{"compound": "RbBa2TaO5", "space_group": "No. 71", "method": "PBEsol", "formation energy from the elements [eV per atom]": -2.75}
{"compound": "YCuOS", "space_group": "No. 166", "method": "GAM", "formation energy from the elements [eV per atom]": -1.68}
{"compound": "TaCu5", "space_group": "P4/mmm", "method": "HSE06", "formation energy from the elements [eV per atom]": 0.10}
{"compound": "Fr4BiAsP4", "space_group": "Fmm2", "method": "TM", "remark": "doubtful: it includes the strain energy of another functional's geometry", "formation energy from the elements [eV per atom]": -0.36}
{"compound": "GaAl2BAs4", "space_group": "No. 160", "method": "PET-OMat-S (machine-learned potential)", "formation energy from the elements [eV per atom]": -0.17}
{"compound": "Pt3Pd3Ag3AlIn2", "space_group": "Cmm2", "method": "r²SCAN", "formation energy from the elements [eV per atom]": -0.42}
{"compound": "CuAg", "space_group": "No. 187", "method": "RPA@r²SCAN", "formation energy from the elements [eV per atom]": 0.10}
{"compound": "Rb4GaBr5", "space_group": "No. 79", "method": "rev-vdW-DF2", "remark": "doubtful: it includes the strain energy of another functional's geometry", "formation energy from the elements [eV per atom]": -1.72}